We ran DFT-r2SCAN on orthorhombic Sr2Rh (Pnma, No. 62) and found that its colour CIELAB (L*) is 74, its colour CIELAB (a*) is 1, its colour CIELAB (b*) is -3 and its colour CIELAB (C*) is 4.
When rhombohedral Ag3BiSe3 (R-3, No. 148) is calculated with r2SCAN+rVV10, the nearest neighbours (Ag–Se) is 2.66 Å and the nearest neighbours (Bi–Se) is 2.94 Å.
We ran DFT-r2SCAN on tetragonal La2MnNi3P4 (P-4m2, No. 115) and found that its electrons per atom (filled shells, La 5d) is 2.3, its electrons per atom (filled shells, La 4f) is 0.2, its band centre from the Fermi level (filled shells, La 4f) is -2.28 eV, its electrons per atom (filled shells, Mn 3d) is 5.7, its band centre from the Fermi level (filled shells, Mn 3d) is -3.04 eV and its electrons per atom (filled shells, Ni 3d) is 8.9.
When tetragonal Rb4Ni3F10 (I4/mmm, No. 139) is calculated with r2SCAN+U, the mean Bader charge (Rb) is 0.90 e, the mean Bader charge (Ni) is 1.49 e and the mean Bader charge (F) is -0.81 e.
We ran DFT-r2SCAN on Cr2RhB2 (Immm) and found that its reflectance (450 nm) is 54 %, its reflectance (550 nm) is 61 %, its reflectance (633 nm) is 53 % and its reflectance (650 nm) is 53 %.
We ran r2SCAN+rVV10 on monoclinic TlCuPdCl6 (C2, No. 5) and found that its sizes of spin moments (with spin-orbit coupling, Cu) is 0.58 μB and its sizes of spin moments (with spin-orbit coupling, Pd) is 0.52 μB.
When Ba2NiIrO6 (Fm-3m) is calculated with r2SCAN+U, the shear modulus is 76.0 GPa, the Young's modulus is 194 GPa, the Poisson ratio is 0.27, the density is 7.90 g/cm³, the hydrostatic bulk modulus is 143 GPa and the universal anisotropy index is 0.13.
When tetragonal V3Mn4Co (P4/mmm, No. 123) is calculated with DFT-r2SCAN, the bulk modulus is 114 GPa.
We ran DFT-r2SCAN on tetragonal BaMgPdGe2 (I-4m2, No. 119) and found that its electrons per atom (filled shells, Ba 5p) is 6.0, its band centre from the Fermi level (filled shells, Ba 5p) is -13.13 eV, its electrons per atom (filled shells, Pd 4d) is 9.4, its band centre from the Fermi level (filled shells, Pd 4d) is -2.74 eV, its electrons per atom (filled shells, Ge 4s) is 1.6 and its band centre from the Fermi level (filled shells, Ge 4s) is -8.26 eV.
When hexagonal PuRu3B2 (P6/mmm, No. 191) is calculated with DFT-r2SCAN, the sizes of spin moments (with spin-orbit coupling, Pu) is 4.50 μB, the sizes of spin moments (with spin-orbit coupling, Ru) is 0.28 μB and the net spin moment (with spin-orbit coupling) is 4.02 μB per formula unit.
We ran DFT-r2SCAN on tetragonal Ti3RuPd4 (P4/mmm, No. 123) and found that its mean interband ε2 from 800 to 2500 nm is 20.
We ran DFT-r2SCAN on SrPd5P3 (Cmcm) and found that its plasma frequency is 2.28 eV, its rms Fermi velocity is 3.19 ×10⁵ m/s, its resistivity times mean free path is 33.2 ×10⁻¹⁶ Ω m², its lowest plasma frequency is 1.62 eV, its highest plasma frequency is 3.00 eV and its resistivity times mean free path along best axis is 21.8 ×10⁻¹⁶ Ω m².